Computed values

| crystal | symmetry | theory | result |
|---|---|---|---|
| tetragonal Sr<sub>2</sub>NiIr<sub>3</sub>Ga<sub>4</sub> | P-4m2, no. 115 | DFT-r2SCAN | permittivity at 633 nm (ε1) -6.4; permittivity at 633 nm (ε2) 21 |
| monoclinic YAu<sub>3</sub>Al | P2<sub>1</sub>/m, no. 11 | DFT-r2SCAN | elastic constant (C11) 133 GPa; elastic constant (C12) 106 GPa; elastic constant (C13) 95.5 GPa; elastic constant (C22) 153 GPa; elastic constant (C23) 84.9 GPa; elastic constant (C33) 192 GPa |